First-principles data

formula  symmetry  method  remark  ΔE_mix vs. Fd-3m Lu2Ti2O7 and Fd-3m Lu2Zr2O7 [meV atom⁻¹]
Lu2ZrTiO7  Imma  r2SCAN  doubtful: the cell and its end members may not have kept one structure  2.161